Computed values

With PBEsol, we obtain for orthorhombic AlGa₂N₄Sc (space group Cmmm) a lowest optical phonon at the zone centre (negative if imaginary) of 141.9 cm⁻¹.